gas-phase DEA reaction MoH$_{2}$F$_{4}$ + e⁻ → MoH$_{2}$F$_{3}$ + F⁻; CCSD(T)//ωB97X-D3(BJ) (remark: not checked against measurements); 0 K thermochemical limit for the reaction 0.31 eV
H$_{2}$O/TiO$_{2}$-terminated tetragonal SrTiO$_{3}$(001) (clean), molecular adsorbate, areal density 0.83 nm⁻²; r2SCAN+rVV10 (remark: the real surface's reconstruction is left out); E$_{slab}$+ads − E$_{slab}$ − E$_{ads}$,free -1.01 eV
wurtzite GaN (P63mc), B on Ga's site next to interstitial Ga, charge +1; r²SCAN; Bader charge on a single Ga atom at 3.1 Å from the defect centre 1.62 e; mean Bader charge on 4 N atoms at 3.2 Å from the defect centre -1.60 e; Bader charge on a single Ga atom at 3.5 Å from the defect centre 1.63 e
Si$_{27}$C$_{18}$O$_{45}$H$_{54}$ model of organosilicate glass (SiCOH) with a methyl-to-silicon ratio of 2:3, reaction Si-O + HCl → Si-Cl + H-O of one molecule with one Si-O bond, for one representative 1.62 Å Si–O bond, attacked Si coordinated by 4 O, leaving O by 2 Si, Si–O–Si angle 139°; PBE0-D3(BJ) on r2SCAN+rVV10 geometries (remark: the glass is a bond-switching model); calculated E$_{g}$ (Γ point, unreacted cell without the molecule) 7.97 eV; calculated Γ–Γ gap of the periodic cell at the reactant-complex geometry 8.00 eV; calculated Γ-point band gap of the cell at the transition state 7.23 eV; calculated Γ-point electronic gap of the cell in the reaction's final state 7.94 eV
amorphous 5:1:6 indium-gallium-zinc oxide, O atom (neighbours Zn at 1.99 Å (which has 4 O), In at 2.09 Å (4 O), In at 2.19 Å (5 O), Zn at 2.24 Å (5 O); 2.83 Å from the defect) at an O vacancy (charge +1; the missing O was bonded to 2 In, 1 Ga and 1 Zn; nearest metals Ga at 1.8 Å, In at 2.0 Å, Zn at 2.4 Å, In at 2.7 Å and In at 3.6 Å); HSE06 on r2SCAN geometries (remark: a learned potential made the glass; this form is never the stable one in HSE06); N$_{s}$↑ − N$_{s}$↓ in the atom's PAW sphere 0.004 electrons; p-projected spin density integrated over the atomic PAW sphere 0.050 electrons
monoclinic Ga$_{2}$O$_{3}$, F–C defect pair (F$_{O}$–C$_{O}$), charge 0, spin 1/2, on the O site with 3 Ga at a mean 1.91 Å and the O site with 3 Ga at a mean 1.87 Å, about C1 symmetry, nucleus: Ga with 1 C at 1.88 Å and 3 O at 1.92 to 1.99 Å, 1.88 Å from the atom with the most spin; r2SCAN on HSE06 geometries (remark: this charge is never the stable one); ⁶⁹Ga nuclear quadrupole coupling eQV_zz/h -71.3 MHz; atomic spin population (Voronoi partitioning) 0.006 electrons
Ni(tmeda)Cl$_{2}$/Si$_{2}$Cl$_{6}$/H$_{2}$ thermal ALD process for NiSi on Ni/Si-terminated NiSi(111), doses: 10 Pa for 2 s then 100 Pa for 10 s then 100 Pa for 10 s, with 5 s purges, tmeda: tetramethylethylenediamine; a mean-field microkinetic model on rev-vdW-DF2 (worse than guessing on published processes) (remark: this model missed its lab check; growth from the precursor alone may be false; the model has no sink for the precursor's carbon, so any that stays limits growth; some by-products' volatility is assumed; self-limited growth, off the film's composition); net Ni GPC at 200 °C 1.2 atoms/nm²; net Si GPC at 200 °C 0.53 atoms/nm²; net Ni GPC at 300 °C 1.2 atoms/nm²; net Si GPC at 300 °C 0.52 atoms/nm²; net Ni GPC at 400 °C 1.1 atoms/nm²; net Si GPC at 400 °C 0.43 atoms/nm²
parallel bilayer of PtSe2 on SnS2 midway between AbC AbC and AbC BcA stacking, stacking notation starts at the bottom, capitals mark anions, common in-plane lattice imposed on the layers; rev-vdW-DF2 (remark: not checked against measurements); electrostatic potential of the top vacuum region relative to the bottom one 34.5 mV